First-principles data

trigonal lead bromide (#156); rVV10; K0: 19 GPa
trigonal In4TeSeS2 (#156); PET-OMAD-S+D3(BJ) (machine-learned potential); K0: 35 GPa
orthorhombic ZrVSi2 (#47), constrained to the TiVSi2 lattice; PET-MAD-S 1.6 (machine-learned potential); K0: 194 GPa
cubic lead pyrovanadate (#227); PBE; K0: 153 GPa
orthorhombic scandium tantalate (#65); SevenNet-0 (machine-learned potential); K0: 178 GPa
orthorhombic GaAlPSb (#25); PBE; K0: 59 GPa
orthorhombic In3P2As (#44); r2SCAN; K0: 65 GPa
monoclinic TiNbGeSi3 (#5); SevenNet-0 (machine-learned potential); K0: 140 GPa
Li5AgO2S (P4/mmm); optB88-vdW; K0: 51 GPa
rhombohedral CoCu (#166); MEAM (force field); K0: 197 GPa
Cu3Au-type Pt3In; PBE; K0: 197 GPa
monoclinic YSc2InN4 (#10); PET-MAD-S 1.6 (machine-learned potential); K0: 176 GPa
monoclinic YGaAl2N4 (#8); PBEsol; K0: 161 GPa
monoclinic Al6P4SbAs (#8); PET-OMAD-S+D3(BJ) (machine-learned potential); K0: 79 GPa
cubic Sc3BSn (#221); MACE-MPA-0 (machine-learned potential); K0: 71 GPa
WS3 (Pm-3m); PBEsol; K0: 104 GPa
cubic magnesium germanide (#225), constrained to the Mg2Sn lattice; LDA; K0: 28 GPa; vs experimental value: unstrained Mg2Ge (Fm-3m): bulk modulus 54.6 GPa (Voigt average from measured stiffnesses)
rhombohedral Li2TaOsS6 (#146); MACE-MPA-0 (machine-learned potential); K0: 51 GPa
Ba (Im-3m); PBEsol; K0: 9 GPa; vs experimental value: bulk modulus 9.6 GPa (bcc)
MgZn2SeTe2 (P3m1); PET-MAD-S 1.6 (machine-learned potential); K0: 44 GPa
orthorhombic SrCaHf2O6 (#44); SevenNet-l3i5 (machine-learned potential); K0: 159 GPa
orthorhombic Al4As3Sb (#25); PBE; K0: 62 GPa
orthorhombic MgZn2S2Te (#44); MACE-MPA-0 (machine-learned potential); K0: 51 GPa
InN (P-6m2); GFN1-xTB (tight binding) (remark: doubtful: the cell is unstable against strain in DFT); K0: 109 GPa; vs experimental value: InN (wurtzite, P63mc): bulk modulus 140 GPa (300 K, adiabatic, derived from measured elastic constants)